Crystal; Space group; Case; Theory; Result
hexagonal diamond Si; P63/mmc; +0.5% uniaxial strain along [0001]; DFT-r2SCAN; "E_strain 0.336 meV/atom; uniaxial stress (tension positive) 1.083 GPa"
Mg2Cd4TeSSe4; C2/m; -0.75% biaxial strain in the (001) plane; DFT-r2SCAN; "E_strain 0.964 meV/atom; half-trace of the in-plane stress tensor (compression negative) -0.928 GPa"
orthorhombic zinc metavanadate; Amm2; +1% biaxial strain in the (001) plane; WC; "E_strain 1.441 meV/atom; half-trace of the in-plane stress tensor (compression negative) 1.573 GPa"
Nb3B4; Immm; +1.5% shear strain between [010] and [001]; PET-OMat-S (machine-learned potential); "E_strain 1.640 meV/atom; shearing stress (τ) 3.286 GPa"
InGaAl2N4; R-3m; -1% biaxial strain in the (0001) plane; DFT-PBEsol; "E_strain 3.583 meV/atom; half-trace of the in-plane stress tensor (compression negative) -5.940 GPa"
trigonal InGaAlN3; P3m1; -1% biaxial strain in the (11-20) plane; PET-OMat-S (machine-learned potential); "E_strain 2.783 meV/atom; half-trace of the in-plane stress tensor (compression negative) -3.486 GPa"
LiNbO3-type lithium metatantalate; -; -1.5% uniaxial strain along [0001]; DFT-r2SCAN; "E_strain 1.756 meV/atom; uniaxial stress (tension positive) -3.546 GPa"
B-divanadium pentoxide; -; +1.5% biaxial strain in the (010) plane; r²SCAN+D3(BJ)-ATM; "E_strain 3.897 meV/atom; half-trace of the in-plane stress tensor (compression negative) 4.052 GPa"
trigonal TiSi4TaC6; P3m1; +2.4% biaxial strain in the (10-10) plane, other dimensions held; PET-OMAD-S (machine-learned potential); "E_strain 19.37 meV/atom; half-trace of the in-plane stress tensor (compression negative) 10.69 GPa"
Pt2Cu5Ni; I4/mmm; -2% biaxial strain in the (100) plane; HSEsol; "E_strain 9.428 meV/atom; half-trace of the in-plane stress tensor (compression negative) -6.511 GPa"
monoclinic Rb2PbCd2Se4; C2/m; +1% uniaxial strain along [010]; DFT-PBEsol; "E_strain 0.397 meV/atom; uniaxial stress (tension positive) 0.418 GPa"
ScAlN2; R-3m; +2% biaxial strain in the (0001) plane; r²SCAN-L; "E_strain 12.71 meV/atom; half-trace of the in-plane stress tensor (compression negative) 10.69 GPa"
TiAuIn; F-43m; +3% biaxial strain in the (001) plane, other dimensions held; WC; "E_strain 27.54 meV/atom; half-trace of the in-plane stress tensor (compression negative) 6.617 GPa"
orthorhombic Ca4SSe3; Cmmm; -3.6% biaxial strain in the (001) plane, other dimensions held; PET-OMAD-S (machine-learned potential); "E_strain 27.58 meV/atom; half-trace of the in-plane stress tensor (compression negative) -5.460 GPa"
hexagonal MnAu5; P-62m; +6.75% shear strain between [0001] and [1-100]; PET-OMat-S (machine-learned potential); "E_strain 5.812 meV/atom; shearing stress (τ) 1.552 GPa"
4H-gallium monoselenide; -; -2% uniaxial strain along [11-20]; CHGNet 0.3.0+D3(BJ) (machine-learned potential); "E_strain 0.963 meV/atom; uniaxial stress (tension positive) -0.809 GPa"